Within r2SCAN+rVV10, rhombohedral CsRb4F5 (R-3m) is found to have an enthalpy of formation of -2.91 eV atom⁻¹.